First-principles data

compound; symmetry; theory; result
tetragonal Nb5Se2; I4/mmm, tetragonal; rev-vdW-DF2; "elongation of the crystal's equilibrium form 1; flatness of the Wulff construction 5.87; area fraction of the dominant facet family in the Wulff shape 75 %; surface energy weighted by Wulff facet area fractions 0.59 J m-2; E_form (5 nm NP) -0.303 eV per atom; sphericity Ψ of the equilibrium particle shape 0.58"
Cs2AsCl5; I4mm; r2SCAN+rVV10; "elongation of the crystal's equilibrium form 1; flatness of the Wulff construction 1.15"
trigonal Mg2SrN2; P-3m1, trigonal; r2SCAN; "elongation of the crystal's equilibrium form 1.13; flatness of the Wulff construction 1; area fraction of the dominant facet family in the Wulff shape 89 %; surface energy weighted by Wulff facet area fractions 0.86 J m-2; E_form (5 nm NP) -0.761 eV per atom; sphericity Ψ of the equilibrium particle shape 0.836"
β-ZrBaF6; -; r2SCAN; "elongation of the crystal's equilibrium form 1.2; flatness of the Wulff construction 1.472; area fraction of the dominant facet family in the Wulff shape 38 %; surface energy weighted by Wulff facet area fractions 0.41 J m-2; E_form (5 nm NP) -4.112 eV per atom; sphericity Ψ of the equilibrium particle shape 0.88"
hexagonal Au5Sr; P6/mmm, hexagonal; r2SCAN+rVV10; "elongation of the crystal's equilibrium form 1.11; flatness of the Wulff construction 1; area fraction of the dominant facet family in the Wulff shape 27 %; surface energy weighted by Wulff facet area fractions 1.103 J m-2; E_form (5 nm NP) -0.278 eV per atom; sphericity Ψ of the equilibrium particle shape 0.98"
hexagonal GaPt2U; P6_3/mmc, hexagonal; r2SCAN; "elongation of the crystal's equilibrium form 1; flatness of the Wulff construction 1.11; area fraction of the dominant facet family in the Wulff shape 33.5 %; surface energy weighted by Wulff facet area fractions 1.42 J m-2; E_form (5 nm NP) -0.681 eV per atom; sphericity Ψ of the equilibrium particle shape 0.97"
tetragonal Hg2GeSiAs4; I-4, tetragonal; r2SCAN+rVV10; "elongation of the crystal's equilibrium form 1.02; flatness of the Wulff construction 1; area fraction of the dominant facet family in the Wulff shape 24 %; surface energy weighted by Wulff facet area fractions 0.673 J m-2; E_form (5 nm NP) 0.112 eV per atom; sphericity Ψ of the equilibrium particle shape 0.97"
velikite (SnHgCu2S4); -; r2SCAN+rVV10; "elongation of the crystal's equilibrium form 1; flatness of the Wulff construction 1.161; area fraction of the dominant facet family in the Wulff shape 29 %; surface energy weighted by Wulff facet area fractions 0.57 J m-2; E_form (5 nm NP) -0.293 eV per atom; sphericity Ψ of the equilibrium particle shape 0.95"